DFT results

* amorphous Ga-Zn oxide (Ga:Zn = 2:1), O atom (bonded to 1 Ga and 3 Zn at 1.87 to 2.26 Å), defect-free, quenched sample 1: r2SCAN meta-GGA (remark: such values missed their lab check; a learned potential made the glass) C_Q(¹⁷O) -2.70 MHz, quadrupole asymmetry parameter η 0.35